{"formula": "a-SiO2 slab with 4.1 surface OH per nm²", "case": "HfCl4 adsorbed on a full inhibitor layer of phenol (bound by phenol + OH* → C6H5O* + H2O; 4.1 per nm²), surface cell area 1.45 nm², p = 10 Pa", "xc": "transition-state theory on HSE06-D3(BJ)//r²SCAN+rVV10", "remark": "not checked against measurements; one patch of a glass that a learned potential made; the slab has a lower form; with estimated vibrations", "log10 of the equilibrium site occupancy (fraction of sites) by the intact molecule at 250 °C, neglecting reactions": -6.9}